First-principles data

O-site C (C_O) in o-HfO2 (Pca2_1) (O site with Hf coordination number 4 and average bond distance 2.18 Å, supercell moment 1 μB for charge +3, 0 μB for charge +2) was studied in DD-r2SCAN (remark: it has rearranged away from the named sites), where its configuration-coordinate difference ΔQ between the q = +3 and q = +2 equilibrium geometries equals 2.95 amu^½ Å and its maximum atomic displacement between charge states +3 and +2 equals 0.17 Å.